First-principles data

orthorhombic ordered Si0.5Ge0.25Sn0.25(1 0 0) surface [Fmm2], 12.1 Å film, hydrogen-capped by HISS -> ionization potential (IP) 4.93 eV
CsNaS2Zn, thin (001)-oriented layer, about 8 Å thick (on the ordered crystal's own axes) by hybrid DFT (HSE06) -> ionization potential (IP) 5.00 eV
tetragonal F5KNaNbO(1 0 0) surface [P4/nmm], 8.9 Å film by hybrid DFT (HSE06) -> ionization potential (IP) 9.24 eV
monoclinic silicon(1 1 0) surface [C2/m], 10.8 Å film, hydrogen-capped by hybrid DFT (HSE06) -> ionization potential (IP) 5.73 eV